First-principles data

Calculations on BaCoIn3 in Pm-3m with SOGGA (remark: doubtful) yield an electronic density of states near the Fermi level (within about 0.2 eV) of 0.535 states/eV per atom.

Calculations on MgAsTe in Pmn21 with SG4 (remark: doubtful: it relaxed to a cell whose proportions differ from the given one's by over 8%) yield an electronic density of states near the Fermi level (within about 0.2 eV) of 0.252 states/eV per atom.

Calculations on TaTiSi4 in C2/m (at the lattice parameters of ZrTiSi4) with SG4 yield an electronic density of states near the Fermi level (within about 0.2 eV) of 0.398 states/eV per atom.

With DFT-r2SCAN, we obtain for TaRhNi4 in F-43m (-1.5% biaxial strain parallel to (001)) an electronic density of states near the Fermi level (within about 0.2 eV) of 1.007 states/eV per atom, an E_strained − E_unstrained of 7.752 meV atom⁻¹ and an average in-plane normal stress (+ tensile, − compressive) of -7.160 GPa.

With DFT (LDA), we obtain for Zr2Au in I4/mcm an electronic density of states near the Fermi level (within about 0.2 eV) of 1.269 states/eV per atom.

Calculations on AuAl in Pm-3m (on the lattice of PdAl) with MS2 yield an electronic density of states near the Fermi level (within about 0.2 eV) of 0.277 states/eV per atom and a Fermi-surface average of vF of 10.90 10⁵ m/s.

Calculations on MnCuZn6 in P4/mmm (+1% biaxial strain parallel to (001)) with DFT-PBEsol (remark: doubtful: it relaxed to a cell whose proportions differ from the given one's by over 8%) yield an electronic density of states near the Fermi level (within about 0.2 eV) of 0.390 states/eV per atom, a spin polarization near the Fermi level of -27.70 %, a highest spin moment of any atom of 2.934 μB, an E_strained − E_unstrained of 0.409 meV atom⁻¹ and an average in-plane normal stress (+ tensile, − compressive) of 0.222 GPa.

With rVV10, we obtain for 1T-vanadium disulfide (+1.12% [11-20]/[0001] shear strain) an electronic density of states near the Fermi level (within about 0.2 eV) of 0.571 states/eV per atom, a Fermi-surface average of vF of 3.077 10⁵ m/s, a spin polarization near the Fermi level of 3.56 %, a highest spin moment of any atom of 0.566 μB, an E_strained − E_unstrained of 0.104 meV atom⁻¹ and a shear component of the stress tensor of 0.169 GPa.

Calculations on D022 VNi3 (+1.12% [100]/[001] shear strain) with r²SCAN+rVV10 yield an electronic density of states near the Fermi level (within about 0.2 eV) of 0.608 states/eV per atom, a Fermi-surface average of vF of 2.935 10⁵ m/s, an E_strained − E_unstrained of 0.660 meV atom⁻¹ and a shear component of the stress tensor of 1.755 GPa.

With DFT (LDA), we obtain for Sc4TiC4 in I4/m an electronic density of states near the Fermi level (within about 0.2 eV) of 0.637 states/eV per atom.

With DFT-PBEsol, we obtain for FePtCu2 in P4mm (at the lattice parameters of FeNiCu2) an electronic density of states near the Fermi level (within about 0.2 eV) of 0.617 states/eV per atom, a Fermi-surface average of vF of 4.644 10⁵ m/s, a spin polarization near the Fermi level of -26.25 % and a highest spin moment of any atom of 2.379 μB.

With DFT-r2SCAN, we obtain for ZrWO4 in Cmmm an electronic density of states near the Fermi level (within about 0.2 eV) of 0.752 states/eV per atom.

Calculations on HfNb5 in Cmmm with DFT-PBEsol yield an electronic density of states near the Fermi level (within about 0.2 eV) of 1.536 states/eV per atom, a shear modulus (VRH average) of 32.16 GPa, a Hill Young's modulus EH of 90.59 GPa, a VRH Poisson's ratio of 0.408, an isotropic aggregate VP of 4.590 km s⁻¹ and a transverse wave speed cT in a polycrystalline solid of 1.807 km s⁻¹.

Calculations on platinum trifluoride (PtF3) in R-3c with DFT (LDA) yield an electronic density of states near the Fermi level (within about 0.2 eV) of 0.761 states/eV per atom.

Calculations on AgIn in Cmcm with DFT (LDA) yield an electronic density of states near the Fermi level (within about 0.2 eV) of 0.324 states/eV per atom.

Calculations on Ga2Al3PBi4 in R3m with OFR2 yield an electronic density of states near the Fermi level (within about 0.2 eV) of 0.046 states/eV per atom.

With DFT-HSE06, we obtain for Zr2Mo3Ir in R-3m (+4.5% [11-20]/[1-100] shear strain) an electronic density of states near the Fermi level (within about 0.2 eV) of 0.606 states/eV per atom, an E_strained − E_unstrained of 6.444 meV atom⁻¹ and a shear component of the stress tensor of 2.727 GPa.

With DFT-PBEsol, we obtain for TaZrSi in Fmmm (remark: doubtful: it relaxed to a cell whose proportions differ from the given one's by over 8%) an electronic density of states near the Fermi level (within about 0.2 eV) of 0.536 states/eV per atom, a shear modulus (VRH average) of 118.7 GPa, a Hill Young's modulus EH of 290.9 GPa, an intraband plasma frequency ωp (isotropic average) of 3.996 eV, a product of resistivity and electron mean free path, averaged over directions of 14.13 10⁻¹⁶ Ω m² and a VRH Poisson's ratio of 0.225.

With DFT (LDA), we obtain for Cd4SnS3Se2 in Imm2 (at the lattice parameters of Pb4SnS3Se2) an electronic density of states near the Fermi level (within about 0.2 eV) of 0.090 states/eV per atom.

Calculations on RhNi3Al4 in Im-3m with DFT-HSE06 yield an electronic density of states near the Fermi level (within about 0.2 eV) of 0.385 states/eV per atom.

With HSEsol+SOC, we obtain for Mg2YZn4 in I4/mmm an electronic density of states near the Fermi level (within about 0.2 eV) of 0.312 states/eV per atom.

With DFT-r2SCAN, we obtain for PdNi2Sn4 in R-3m (at 12 GPa) an electronic density of states near the Fermi level (within about 0.2 eV) of 0.293 states/eV per atom.

With DFT (LDA), we obtain for ScZrAl in P4/nmm an electronic density of states near the Fermi level (within about 0.2 eV) of 0.753 states/eV per atom.

With WC+SOC, we obtain for Sc2Y in I4/mmm an electronic density of states near the Fermi level (within about 0.2 eV) of 1.728 states/eV per atom and a Fermi-surface average of vF of 2.481 10⁵ m/s.

With DFT-r2SCAN, we obtain for Ca3Sc2Os in P4/mmm an electronic density of states near the Fermi level (within about 0.2 eV) of 0.804 states/eV per atom.

With DFT-HSE06, we obtain for Ti3Mo2 in R-3m (+1% biaxial strain parallel to (0001)) an electronic density of states near the Fermi level (within about 0.2 eV) of 0.727 states/eV per atom, an E_strained − E_unstrained of 3.808 meV atom⁻¹ and an average in-plane normal stress (+ tensile, − compressive) of 3.325 GPa.

Calculations on LaFe2C2 in I4/mmm (+3% biaxial strain parallel to (001)) with DFT-PBEsol yield an electronic density of states near the Fermi level (within about 0.2 eV) of 0.578 states/eV per atom, an E_strained − E_unstrained of 17.40 meV atom⁻¹ and an average in-plane normal stress (+ tensile, − compressive) of 8.232 GPa.

Calculations on HfZn2Si in P4/mmm with DFT-PBEsol yield an electronic density of states near the Fermi level (within about 0.2 eV) of 0.312 states/eV per atom, a Fermi-surface average of vF of 7.490 10⁵ m/s, a shear modulus (VRH average) of 71.14 GPa, a Hill Young's modulus EH of 179.4 GPa, an elastic stiffness coefficient c11 of 224.1 GPa and an elastic stiffness coefficient c12 of 87.72 GPa.

With DFT-HSE06, we obtain for Sc2PSb in P4/mmm an electronic density of states near the Fermi level (within about 0.2 eV) of 0.081 states/eV per atom.

With MS2, we obtain for VPtS2Se2 in P3m1 an electronic density of states near the Fermi level (within about 0.2 eV) of 0.379 states/eV per atom, a spin polarization near the Fermi level of 66.05 % and a highest spin moment of any atom of 1.405 μB.

With WC, we obtain for TiCo2Si in Fm-3m an electronic density of states near the Fermi level (within about 0.2 eV) of 0.382 states/eV per atom, a Fermi-surface average of vF of 2.689 10⁵ m/s, a spin polarization near the Fermi level of 39.00 % and a highest spin moment of any atom of 1.001 μB.

Calculations on Li2PtSb in F-43m with rev-vdW-DF2 yield an electronic density of states near the Fermi level (within about 0.2 eV) of 0.320 states/eV per atom and a Fermi-surface average of vF of 7.923 10⁵ m/s.